According to r2SCAN+rVV10, the (101) surface of Ti4CoPd [P4/mmm] (11.4 Å film) has an electronic density of states near the Fermi level (within about 0.2 eV) of 0.820 states/eV per atom, a spin polarisation of the electronic states near the Fermi level of 10.50 % and a maximum spin magnetic moment on a single atom of 1.234 Bohr magnetons.

According to PBEsol+DMFT, CoNi3Cu4 [No. 99] has a maximum long-time d-shell magnetic moment in the paramagnetic phase of 1.372 Bohr magnetons and a maximum short-time (τ = 0) d-shell moment of 1.755 Bohr magnetons.

According to SevenNet-l3i5 (machine-learned potential), v_S (q = 0) (site 2 of 5) in Pb7S5SeTe [No. 44] (28-atom supercell, elemental reference states) has a formation enthalpy of 1.7 eV.

According to rVV10, v_S (q = 0) (site 2 of 6) in NbW3S6Te2 [No. 8] (24-atom host supercell) has an electronic density of states near the Fermi level (within about 0.4 eV) of 0.375 states/eV per atom.

According to PBEsol, HgGa4Sb4Te [No. 160] (remark: without LO-TO splitting) has a highest optical phonon frequency at Γ of 216 cm⁻¹.

At the vdW-DF level, the (100) face of TiBi4 [No. 124] (t_film = 13.9 Å) (remark: doubtful: it includes the strain energy of another functional's geometry) shows a γ_surf of 0.2 J m⁻².

At the EAM (force field) level, the (001) surface of TaNi6Cu5 [P2/m] (6.1 Å film) shows a γ_surf of 1.4 J m⁻².

According to PBEsol, the (001) face of silver selenate (Ag2SeO4) [No. 70] (t_film = 6.3 Å) has an EA of 5.7 eV.

According to BEEF-vdW, the (10-10) face of Fe2Co2PtNi [No. 164] (t_film = 10.5 Å) (remark: doubtful: it includes the strain energy of another functional's geometry) has a γ_surf of 2.1 J m⁻².

According to PBEsol, a neutral Ni vacancy (site 2 of 5) in TaNi14Ga [P4/mmm] (32-atom cell, from the pure elements) has a formation enthalpy of 1.3 eV.

According to HSE06+D3(BJ), Hf2Nb2SeS3Te4 [No. 1] (remark: doubtful: the average over energy may be far from the value at the Fermi level itself, and can even change the other way) has an electronic density of states near the Fermi level (within about 0.4 eV) of 0.395 states/eV per atom.

At the PBEsol+DMFT level, vanadium on the Al site (11-fold site) in Cu2Al3 [No. 164] (1/18 substitution) shows a maximum long-time d-shell magnetic moment in the paramagnetic phase of 2.974 Bohr magnetons and a maximum short-time (τ = 0) d-shell moment of 3.291 Bohr magnetons.

At the LDA level, O_i (q = 0) in VTiTaC3 [No. 156] (24-atom supercell, elemental reference states) (remark: doubtful: it includes the strain energy of another functional's geometry) shows a formation enthalpy of 1.5 eV.

According to SCAN+rVV10, Pd_Ni (12-fold site) in MgNi3 [No. 115] (dopant: Pd, 11.1%) has an electronic density of states near the Fermi level (within about 0.4 eV) of 1.053 states/eV per atom.

According to HSE06, Ag_Ni (site 3 of 4) in Fe3Co2Ni7 [No. 6] (1/14 substitution) (remark: doubtful: it includes the strain energy of another functional's geometry) has a substitution energy of 1.6 eV.

At the MS-B86bl level, Os_Hf (q = 0) in HfOsP [No. 157] (27-atom supercell, elemental reference states) (remark: doubtful: it includes the strain energy of another functional's geometry) shows a formation enthalpy of 3.3 eV.

According to PBEsol, Ni_Cu in NaCuTiS3 [No. 62] (1/8 substitution) (remark: doubtful) has a net spin magnetic moment per cell of 0.115 Bohr magnetons and a maximum spin magnetic moment on a single atom of 0.070 Bohr magnetons.

According to SevenNet-0 (machine-learned potential), Zn_In in L12 Sc3In (1/8 substitution) has a substitution energy of 0.8 eV.

At the PBEsol level, Nb_W in B2 W0.5Mo0.5 (dopant: Nb, 12.5%) shows an electronic density of states near the Fermi level (within about 0.4 eV) of 0.527 states/eV per atom.

At the PBEsol level, GaSO3H [No. 2] shows a bulk elastic modulus of 16 GPa.

According to r2SCAN+D3(BJ)-ATM, v_Sb (q = 0) (site 5 of 5) in BiSb5Se2Te7 [No. 156] (45-atom host supercell) has a calculated width of the largest electronic gap close to EF of 0.382 eV and a calculated E_gap (HOMO-LUMO) of 0.000 eV.

At the r2SCAN level, the (10-10) face of Sr2Ni3 [No. 164] (t_film = 3.5 Å) shows a magnetization M of 0.3 Bohr magnetons per atom.

At the PET-OMAD-S (machine-learned potential) level, Sc3IrRh2Sn3 [P-62m] shows a formation enthalpy of -0.9 eV/atom.

According to r2SCAN, a neutral Pd vacancy (site 1 of 5) in VPd14Ga [P4/mmm] (32-atom cell) has an average outward relaxation of the first-neighbor shell around the defect of -0.029 Å and a largest displacement magnitude among host-lattice atoms of 0.040 Å.

According to HSE06, the (110) face of TaVWSi6 [No. 42] (t_film = 7.9 Å) (remark: doubtful: it includes the strain energy of another functional's geometry) has a γ_surf of 2.5 J m⁻².

According to MEAM (force field), the (010) face of V5Ni [No. 65] (t_film = 18.1 Å) has a γ_surf of 2.2 J m⁻².

At the PBEsol+DMFT level, the (100) face of FeIrPt6 [No. 139] (t_film = 5.8 Å) shows a maximum long-time d-shell magnetic moment in the paramagnetic phase of 2.929 Bohr magnetons and a maximum short-time (τ = 0) d-shell moment of 3.063 Bohr magnetons.

At the r2SCAN level, a neutral Pt vacancy (next to 10 Fe and 2 Ni) in Fe8Pt3Ni [Pmmm] (48-atom cell) shows an electronic density of states near the Fermi level (within about 0.4 eV) of 0.672 states/eV per atom, a spin polarisation of the electronic states near the Fermi level of -64.32 %, a net spin magnetic moment per cell of 103.1 Bohr magnetons and a maximum spin magnetic moment on a single atom of 3.175 Bohr magnetons.

At the HSE06 level, Ti2Nb [No. 139] (remark: doubtful: it includes the strain energy of another functional's geometry) shows a formation enthalpy of 0.1 eV/atom.

According to LDA, the (10-10) face of Zr3IrNi2Zn3 [No. 189] (t_film = 18.3 Å) has a calculated electronic band gap of 0.0 eV.

According to PBEsol, Al4B2N2AsP3 [P1] (remark: doubtful: the gap is so narrow that the bands may be inverted) has a harmonic mean of the directional hole effective masses of 0.379 m_e.

At the HSE06 level, Zn2Si2As3P [C2] shows a cell volume per atom of 21 Å^3/atom.